Simulation summary

At the HSE06 level, Fe4PdNi5 (Pmmm) (remark: doubtful: it relaxed to a cell whose proportions differ from the given one's by over 8%) shows a magnetic moment of 1.71 μB/atom.
At the HSE03 level, CaAg2ZnF8 (C2/m) shows a density of states within about 0.4 eV of the Fermi level of 0.395 states/eV per atom.
According to HLE17, Sr substituting for Ra in RaPdO2 (Cmcm) (12.5% Sr) has a calculated widest gap near the Fermi level of 1.401 eV and a calculated gap between filled and empty levels of 1.401 eV.
According to PBEsol+D3(BJ), AuLaSSrTe<sub>2</sub> (010) (#63) (7.2 Å thick film) has a calculated band gap of 1.05 eV.
At the PET-OMat-S+D3(BJ) (machine-learned potential) level, the Ti-Au-Al-Tl compound Ti<sub>4</sub>Au<sub>4</sub>Al<sub>3</sub>Tl (#215) shows a formation energy of -0.30 eV/atom.
At the r2SCAN level, AuCuSn (P4/nmm) shows a volume of 18.2 Å³/atom.
According to MACE-MPA-0 (machine-learned potential), the Ta-Cu-Co-Al compound Ta<sub>2</sub>CuCo<sub>3</sub>Al<sub>3</sub> (#38) has a volume of 13.6 Å³/atom.
According to PET-OMAD-S (machine-learned potential), Cl<sub>2</sub>In<sub>2</sub>SSb<sub>4</sub>Se<sub>7</sub> (#1) has a volume of 24.3 Å³/atom.
At the r2SCAN level, CaMgAu2 (P4/mmm) shows a formation energy of -0.71 eV/atom.
At the PBEsol+DMFT level, SrIrCoO<sub>6</sub> (strontium iridium cobalt oxide) (#149) shows a largest lasting moment of a d shell in the paramagnet of 0.057 μB and a largest instantaneous moment of a d shell of 1.276 μB.
According to optB86b-vdW, Bi substituting for Mg in MgGeP2 (I-42d) (1 in 10) (remark: doubtful: it includes the strain energy of another functional's geometry) has a substitution energy of 3.08 eV.
At the HISS level, Ag<sub>2</sub>BaGeS<sub>4</sub> (001) (#23) (11.9 Å thick film) shows a calculated smallest direct gap of 2.805 eV.